formula & case & theory & remark & result \\
\hline
clean α-Al$_2$O$_3$(0001) & surface Al atom (bonded to 3 O, and to F of the adsorbate; 0.2 Å above the adsorbate-free surface's top heavy atom) beside intact adsorbed CHF3, coverage 0.73 per nm² & r2SCAN on r2SCAN+rVV10 geometries & - & Bader charge of Al (ground state) 2.48 e; Bader charge of Al (with the core hole, counting its charge) 2.97 e \\
bare (110) face of NiAl & surface Al atom (bonded to 6 Ni and 4 Al, and to C of the adsorbate; level with the adsorbate-free surface's top heavy atom) beside intact adsorbed CH3, coverage 1.08 per nm² & r2SCAN on r2SCAN+rVV10 geometries & - & Bader charge of Al (ground state) 1.78 e; Bader charge of Al (with the core hole, counting its charge) 0.29 e \\
amorphous Al2O3 between Pt(111) electrodes & Al atom (bonded to 6 O at 1.79 to 2.27 Å; 3.9 Å into the amorphous Al2O3 from the electrode's outer plane) in a stack & r2SCAN meta-GGA & one small model of the interface & Bader charge of Al (ground state) 2.60 e; gain of electrons on the atom with a core hole (in the bands within about 1 eV of the Fermi level) 0.00 \\
bare RuAl(110) & surface Al atom (bonded to 6 Ru and 4 Al, and to Ga of the adsorbate; 0.1 Å below the adsorbate-free surface's top heavy atom) beside intact adsorbed GaMe3, coverage 1.00 per nm² & r2SCAN on r2SCAN+rVV10 geometries & at best metastable, as a reacted form is lower & Bader charge of Al (ground state) 1.80 e; Bader charge of Al (with the core hole, counting its charge) 0.28 e \\